DFT results

Si dangling bond (Si_2O≡Si•) near the interface of the HfO2/SiO2 stack with Si(001) (model 2), 0.5 Å into the Si from interface 1, the upper (001) face of Si against SiO2, total charge 0, reaction: Si• + H2 → Si-H + H by HISS (remark: one path at one site in one model; the released atom ends up bonded, not free; the same calculation in HSE06 missed its lab check) => forward barrier 1.02 eV, reverse barrier 2.15 eV, reaction energy (final less initial state) -1.13 eV
regular Si-O bond near the interface of SiO2 on Si0.75Ge0.25(001) strained to Si, 0.6 Å into the Si0.75Ge0.25 from interface 1, total charge 0, reaction: Si-O + H2O → Si-OH + H-O by r2SCAN (remark: one path at one site in one model; not checked against measurements) => forward barrier 1.64 eV
O dangling bond (backed by one Si) near the interface of SiO2 on Si(001), 3.8 Å into the amorphous SiO2 from interface 1, total charge 0, reaction: O-H + H′2 → O-H′ + HH′ by HSE06 (remark: one path at one site in one model; the reactants have a lower arrangement; this method missed its lab check) => forward barrier 2.79 eV, reaction energy (final less initial state) -0.09 eV
Si dangling bond (three C back bonds) near the interface of SiO2 with the polar faces of 4H-SiC, 0.8 Å into the 4H-SiC from interface 1, the Si face, (0001), of 4H-SiC against SiO2, total charge 0, reaction: Si-H + HCl → Si-Cl + H2 by r2SCAN (remark: one path at one site in one model; not checked against measurements) => forward barrier 1.43 eV, reverse barrier 1.22 eV, reaction energy (final less initial state) 0.20 eV
oxygen vacancy near the a-SiO2/a-InGaZnO4 interface (model 2), 1.8 Å into the amorphous SiO2 from interface 2, total charge 0, reaction: the O vacancy + H2 → 2 H on its cations by r2SCAN (remark: one path at one site in one model; not checked against measurements) => forward barrier 1.70 eV, reverse barrier 1.94 eV, reaction energy (final less initial state) -0.24 eV